- free-standing (101) slab of tetragonal (P42/nmc) HfO2 with 5 cation layers, hkl in the 3.6 × 3.6 × 5.2 Å cell setting, 3 HCl/45 Å² adsorbed on each face: PBEsol on r2SCAN+rVV10 geometries (remark: not checked against measurements; it may have no barrier to the lower form; only metastable) specific surface energy (mean of both faces, relative to the crystal and free HCl at 0 K) -0.04 J/m^2, E_form from bulk monoclinic P21/c and free molecular HCl at 0 K 123.3 meV per cation, energy of adsorption on the initially bare film, per HCl (negative when energetically favoured) -1.193 eV
- substrate-free ZrO2 film 6 cation layers thick, cut parallel to the (001) plane of the monoclinic P21/c crystal, 1 O replaced by NH on each surface per 27 Å² cell: PBEsol on r2SCAN+rVV10 geometries (remark: not checked against measurements) specific surface energy (mean of both faces, relative to the crystal and free NH3 and H2O at 0 K) 2.20 J/m^2, E_rel w.r.t. bulk monoclinic P21/c, NH3(g) and H2O(g) at 0 K 613.2 meV per cation, energy of reaction of the bare film with NH3 to release H2O, per O replaced by NH (exothermic if negative) 1.087 eV
- free-standing (001) slab of tetragonal (P42/nmc) Hf0.5Zr0.5O2 with 2 cation layers, indexed on a 3.6 × 3.6 × 5.2 Å cell, Hf and Zr in alternate planes, in-plane lattice relaxed, with areas as cut, bare, held to its symmetry: r2SCAN+rVV10 (remark: not checked against measurements; keeps its phase only while its symmetry is held) specific surface energy (mean of both faces) 0.99 J/m^2, excess energy over the monoclinic bulk crystal (space group P21/c) 888.0 meV per cation, magnitude of the vacuum potential step across the slab 0.00 eV